Calculated properties

crystal, symmetry, case, method, remark, result
gaseous ReOF3, -, name: trifluorooxorhenium, binary-encounter-Bethe (BEB) theory on Hartree-Fock orbitals with an ωB97M-V threshold, not checked against measurements, total electron-impact ionization cross section at 12 eV 0.0485 Å²
niobium silicide (NbSi2), P6222, "C40-type, [0001] tensile loading, transverse and shear stresses relaxed", r2SCAN meta-GGA, -, distance between the Si-Si neighbours that the load stretches most (at 12.5% tensile strain) 2.798 Å; distance between the Si-Si neighbours that the load stretches most (at 15% tensile strain) 2.846 Å
amorphous In-Ga-Zn oxide (In:Ga:Zn = 1:4:1), -, "O atom (bonded to 1 In and 2 Ga; 3.00 Å from the defect) at an O vacancy (charge +2; the missing O was bonded to 2 Ga and 1 Zn; nearest metals Ga at 2.3 Å, Zn at 2.4 Å, Ga at 2.6 Å, Ga at 3.5 Å and Ga at 3.6 Å)", r2SCAN meta-GGA, "not checked against measurements; a learned potential made the glass; without the cell's charged background, about 0.2 eV higher per unit of positive charge; with the core hole its sign may differ", initial-state O 1s binding-energy shift (relative to its element's mean in the defect-free film) 0.26 eV; initial-state O 1s binding-energy shift (relative to the same atom without the defect) 0.37 eV
BOC(CF3)(CHC(CF3)(O))* → hfac* + B* on the Rh(100) surface, -, hfac: hexafluoroacetylacetonate, harmonic transition-state theory on RPBE//rev-vdW-DF2, -, "log10 of the forward rate constant in s⁻¹ (200 °C) 2.9; log10 of the forward rate constant in s⁻¹ (300 °C) 4.7; log10 of the forward rate constant in s⁻¹ (400 °C) 5.9; log10 of the backward rate constant in s⁻¹ (300 °C, per site at unit coverages) 5.0"
ZB GaAs, -, "As_Ga–Si_Ga center, charge state +1", r2SCAN meta-GGA, such values missed their lab check; one k-point can split like atoms by about 0.3 eV, "initial-state As 3d binding-energy shift from the perfect crystal (one atom 1.4 Å from the defect's centre) 0.23 eV; initial-state As 3d binding-energy shift from the perfect crystal (one atom 2.1 Å from the defect's centre) 1.16 eV; initial-state As 3d binding-energy shift from the perfect crystal (mean over 2 atoms 3.1 Å from the defect's centre) 0.57 eV; initial-state As 3d binding-energy shift from the perfect crystal (one atom 3.3 Å from the defect's centre, the lower in value of 2 sorts there) 0.49 eV; initial-state As 3d binding-energy shift from the perfect crystal (one atom 3.3 Å from the defect's centre, the higher in value of 2 sorts there) 0.56 eV; initial-state As 3d binding-energy shift from the perfect crystal (one atom 4.3 Å from the defect's centre) 0.47 eV"
"H-precovered GaN(0001), reaction site excepted", -, "reaction NH3(g) + C2H5* → NH2* + C2H6(g) (exchange with a surface group; the molecule's H atom bonds to the surface group's C atom, and the rest of the molecule stays on the surface) at a surface Ga atom, 0.75 ML H coverage, H on an adjacent Ga, 1.05 nm² surface cell", HSE06-D3(BJ)//r2SCAN+rVV10, not checked against measurements, "reaction energy (from the separated reactants to the adsorbed products, before desorption) -0.67 eV; desorption energy of the gaseous product 0.08 eV"
intermediate structure in the gas-phase conversion of Mo(CO)5 and GeH4 into MoH(GeH3)(CO)5 by oxidative addition, -, "singlet, with both the reactant and the product bonds", ωB97X-D3(BJ), -, entropy at 298 K and 1 bar relative to the separated reactants -133.4 J/(mol K); total Hirshfeld charge on the first reactant's atoms -0.04 e
Pt-Al compound PtAl2, Fm-3m, "F trapped at a vacancy of Al, F–Al coordination number 2, V_Al rearranged to V_Pt + Pt_Al", r2SCAN+rVV10 on rescaled r2SCAN geometries, "not checked against measurements; the lowest interstitial has a host atom off its site, which may take a high barrier to reach; in the undisturbed crystal it would dissolve less, bind to vacancies more strongly and perhaps move faster", "binding energy of interstitial F to the vacancy (positive if they attract, without zero-point energy) 0.44 eV; binding energy of interstitial F to the vacancy (positive if they attract, with zero-point energy from r2SCAN) 0.43 eV"